Simulation summary

With r²SCAN+rVV10, we obtain for the ligand transfer O* + NbCl5 → O-NbCl4* + Cl*, which hands Cl to a top Sn atom (originally bonded to 5 O) on SnO2 (rutile, P4₂/mnm, clean (110) surface) (1.29 nm² cell) (remark: sensitive to the slab's thickness) a new chlorine–tin bond length in the product of 2.36 angstrom and a new niobium–oxygen bond length in the product of 1.85 angstrom.